Simulation summary

MACE-MPA-0 (machine-learned potential) predicts that GeTe$_2$ (Pbcn) has an enthalpy of formation of 0.00 eV/atom.

GGA-PBEsol predicts that ordered Cs$_{0.6}$Li$_{0.4}$Br (Imm2) has an enthalpy of formation of -1.81 eV/atom.

HSE predicts that NaAlHfPbO6 (R3) has an enthalpy of formation of -2.32 eV/atom.

SevenNet-l3i5 (machine-learned potential) predicts that ordered Ba$_{0.5}$Sr$_{2.5}$MgAg$_2$ (I4/mmm) has an enthalpy of formation of -0.20 eV/atom.

BEEF-vdW gives Sr$_2$CuNi$_2$ (Immm) an enthalpy of formation of -0.08 eV/atom.

SevenNet-l3i5 (machine-learned potential) gives V$_2$Ru$_2$CoPt$_3$ (Fmmm) an enthalpy of formation of -0.32 eV/atom.

r2SCAN+rVV10 gives H$_2$GaBr$_5$ (P1) (remark: doubtful: it includes the strain energy of another functional's geometry) an enthalpy of formation of -0.77 eV/atom.

BEEF-vdW predicts that Sc$_2$Te (I4/mmm) has an enthalpy of formation of -0.73 eV/atom.

MS2 predicts that MoAu2 (Fd-3m) has an enthalpy of formation of 0.70 eV/atom.

r2SCAN+SOC gives TiW$_2$Ru$_5$Al$_2$ (P4/mmm) an enthalpy of formation of -0.44 eV/atom.

HSE predicts that ScTiCu$_4$ZnAl (P4/mmm) (remark: doubtful: it includes the strain energy of another functional's geometry) has an enthalpy of formation of -0.30 eV/atom.

DFT-LDA gives L21 MnCo$_2$Ti an enthalpy of formation of -0.22 eV/atom.

r²SCAN gives TiPdSi$_2$ (Pmn2$_1$) an enthalpy of formation of -0.51 eV/atom.

optB88-vdW gives TiPt$_4$ (I4/m) (remark: doubtful: it includes the strain energy of another functional's geometry) an enthalpy of formation of -0.61 eV/atom.

r²SCAN gives CsNaSn2Sb2 (P-3m1) an enthalpy of formation of -0.29 eV/atom.

AM05 gives Ta$_2$Nb$_4$Mo$_3$W$_3$ (I4/mmm) an enthalpy of formation of -0.09 eV/atom.

HSE predicts that LaAuPb (P63mc) has an enthalpy of formation of -0.84 eV/atom.

WC gives Ba3Cd3SbAs2H3 (R3) an enthalpy of formation of -0.74 eV/atom.

GGA-PBEsol gives K$_2$CdGeS$_4$ (I$\bar{4}$) an enthalpy of formation of -0.87 eV/atom.

rev-vdW-DF2 gives Ni$_4$AuIn$_3$ (P4/mmm) (remark: doubtful: it includes the strain energy of another functional's geometry) an enthalpy of formation of -0.10 eV/atom.

r²SCAN gives MgTiAuCu (F-43m) an enthalpy of formation of -0.31 eV/atom.

r²SCAN gives YNaSe2 (P-3m1) an enthalpy of formation of -1.97 eV/atom.

HSE predicts that ZrMo$_3$Ga$_2$C$_2$ (P3m1) (remark: doubtful: it includes the strain energy of another functional's geometry) has an enthalpy of formation of -0.33 eV/atom.

HSE gives ordered Ba$_{0.5}$Sr$_{0.5}$Mg$_2$AuAg (Amm2) an enthalpy of formation of -0.40 eV/atom.